Simulation summary

According to MS-B86bl, AlZr2Hf4As2 (Amm2, #38) has a density of states within about 0.4 eV of the Fermi level of 0.416 states/eV per atom and an energy of mixing from Zr6AlAs2 and Hf6AlAs2 in the P-62m structure of 32.46 meV/atom.
According to r2SCAN+SOC, TaPt2 (I4/mmm) has a density of states within about 0.4 eV of the Fermi level of 0.377 states/eV per atom.
According to HSE06 hybrid DFT, Na substituting for Hf in HfTiAl2 (P4/mmm) (1 in 8) has a density of states within about 0.4 eV of the Fermi level of 0.564 states/eV per atom.
According to GGA-PBEsol, Nb4Ta16C15S (Cm, #8) has a density of states within about 0.4 eV of the Fermi level of 0.355 states/eV per atom.
According to r2SCAN meta-GGA, an arsenic-on-silicon substitution (5-fold site) in CuSrSi3 (I4mm, #107) (1 in every 27 substituted) has a density of states within about 0.4 eV of the Fermi level of 0.218 states/eV per atom.
According to BEEF-vdW, a neutral zirconium vacancy defect in ZnCu2Zr2 (P4/mbm, #127) (30 atoms per supercell) has a density of states within about 0.4 eV of the Fermi level of 0.975 states/eV per atom.
At the r2SCAN+SOC level, In4CuMg (I4/mcm, #140) shows a density of states within about 0.4 eV of the Fermi level of 0.288 states/eV per atom.
According to r2SCAN meta-GGA, a neutral tantalum-on-selenium antisite defect (3-fold site) in SnTa2Se4 (Cm, #8) (35 atoms per supercell) has a density of states within about 0.4 eV of the Fermi level of 0.294 states/eV per atom.
At the HSE03 level, a tungsten-on-niobium substitution in NbTi3N (R-3m, #166) (1 in every 7 substituted) shows a density of states within about 0.4 eV of the Fermi level of 0.474 states/eV per atom.
At the r2SCAN-L level, Sc substituting for Ta in TaMoN (P4/nmm) (1 in 8) shows a density of states within about 0.4 eV of the Fermi level of 0.271 states/eV per atom.
At the HSEsol+SOC level, a neutral In vacancy (site 1 of 5) in In5AlN5As (P1) (24-atom cell) (remark: doubtful: a missing or small moment may come from starting with too little spin, or none) shows a density of states within about 0.4 eV of the Fermi level of 0.197 states/eV per atom.
According to r2SCAN+SOC, a neutral tantalum-on-tungsten antisite defect (site 1 of 4) in MoW4Ta2 (Cm, #8) (28 atoms per supercell) has a density of states within about 0.4 eV of the Fermi level of 0.448 states/eV per atom.
At the HSE06 hybrid DFT level, Ru6ScP4 (P-6m2, #187) shows a density of states within about 0.4 eV of the Fermi level of 0.302 states/eV per atom.
According to GGA-PBEsol, a carbon-on-boron substitution in InZr3B (Pm-3m, #221) (x_C = 12.5%) has a density of states within about 0.4 eV of the Fermi level of 0.580 states/eV per atom.
According to GGA-PBEsol, neutral interstitial nitrogen in In3Co2Zr3 (P31m, #157) (24 atoms per supercell) has a density of states within about 0.4 eV of the Fermi level of 0.607 states/eV per atom.
According to GGA-PBEsol, a neutral Zn vacancy in Zr3IrRhAuZn3 (P3) (27-atom cell) has a density of states within about 0.4 eV of the Fermi level of 0.603 states/eV per atom.